compound; symmetry; system; method; remark; result
MgAgAs-type ErNiSb; -; biaxial ε∥ = +2%, (110) plane; GGA-PBEsol; -; "DOS within ~0.2 eV of EF 2.650 states/eV per atom; average electron speed at the Fermi level 0.520 10⁵ m/s; spin polarization P close to the Fermi level -92.33 %; largest on-site spin moment 2.648 μB; strain energy 8.480 meV per atom; mean in-plane stress σ∥ (positive = tensile) 3.110 GPa"
Ba2MgZnAs4; I-4m2; -; HSE; -; computed minimum direct band gap 0.277 eV
GdPt3Ge; P4mm; -; GGA-PBEsol; -; "polycrystalline transverse sound velocity 1.939 km/s; elastic Debye temperature θD 244.9 K"
TaS2; Fmm2; -; HSE06+D3(BJ); -; "DOS within ~0.2 eV of EF 0.584 states/eV per atom; average electron speed at the Fermi level 3.516 10⁵ m/s"
TiV2Mo; Immm; lattice parameters set to TiV2Cr values; r2SCAN+rVV10; -; computed energy band gap 0.0 eV
Mo2GaC; R-3m; -; r²SCAN; -; formation energy per atom -0.1 eV/atom
MgCoAl4O8; F-43m; -; HSE; -; CBM effective mass 3.51 mₑ
CrGa2; P6/mmm; -; LDA; doubtful: it relaxed to a cell whose proportions differ from the given one's by over 8%; bulk modulus B0 161 GPa
Sb7O5F11; C2; -; r²SCAN; -; computed minimum direct band gap 4.054 eV
PdTeSe; P-3m1; -; vdW-DF; -; DOS within ~0.4 eV of EF 0.461 states/eV per atom
Ag3BiSe4; C2/m; -; OFR2; doubtful: it includes the strain energy of another functional's geometry; formation energy per atom -0.2 eV/atom
C20H20F6O4PS12; P-1; at p = 0.5 GPa; HSE06+D3(BJ); -; computed energy band gap 0.0 eV
B6As; R-3m; sheared by +2.25% between the [0001] and [11-20] axes; LDA; -; "strain energy 2.567 meV per atom; shear stress τ 4.087 GPa"
In2GaAlN4; Amm2; -1% uniaxial strain along [100]; r²SCAN; -; "median photon energy hν for optical transitions 6.699 eV; strain energy 0.964 meV per atom; uniaxial stress σ (positive in tension) -2.306 GPa"
Hf4AuGeC2; P-6m2; -; PET-OMat-S (machine-learned potential); without LO-TO splitting; highest optical phonon frequency at Γ 559 1/cm
PdAuAl2; P-3m1; -; LDA; -; DOS within ~0.4 eV of EF 0.411 states/eV per atom
PbSi3C2Ge2; Cm; at 1.5 GPa; GGA-PBEsol; -; V/N 17 A^3/atom
Ba2PtCuSb2; P-6m2; (0001) plane strained biaxially by +3%, remaining dimensions unchanged; LDA; -; DOS within ~0.2 eV of EF 0.539 states/eV per atom
VAu; P2_1/m; -; PET-OMat-S (machine-learned potential); -; V/N 16 A^3/atom
Ge4Se3Te; Pm; -; LDA; -; computed energy band gap 0.6 eV
RbInS2; R-3m; -; r2SCANh; -; computed energy band gap 3.0 eV
BeTiIrAl; F-43m; -; N12; -; "lowest optical phonon frequency at Γ (imaginary shown as negative) 223.1 1/cm; birefringence Δn (ne − no) 0.000"
Ga3Cu3SeS5; P31m; -; r2SCAN+D3(BJ); doubtful: it includes the strain energy of another functional's geometry; formation energy per atom -0.5 eV/atom
AlB4N3P2; Fmm2; -; GFN1-xTB (tight binding); -; V/N 14 A^3/atom